Calculated properties

InB3N4 [Cm, #8]
functional: HSE06
calculated smallest direct gap: 1.523 eV
hole mass (harmonic mean over directions): 0.727 m_e

MgHg5Te6 [P3m1], +0.5% uniaxial strain along [11-20]
functional: HSE06
calculated smallest direct gap: 0.234 eV

Pb3ZnS4 [Pmn21], on the lattice of Pb3SnS4
functional: HSE06
calculated smallest direct gap: 1.769 eV

K2H2Te [C2/c, #15]
functional: sX-LDA
calculated smallest direct gap: 3.514 eV

BaGe3S4 [Cmmm, #65]
functional: HSE06
calculated smallest direct gap: 1.016 eV

CSe2 [P42/mnm, #136], under an applied pressure of 3 GPa
functional: HSE06
calculated smallest direct gap: 2.268 eV

C13H11Br2N2Sb [Cm, #8], (001) in-plane biaxial strain of +2%, no out-of-plane cell relaxation
functional: DD-r²SCANH
calculated smallest direct gap: 4.359 eV

LuHBrI [P-3m1, #164]
functional: r²SCANh
calculated smallest direct gap: 4.440 eV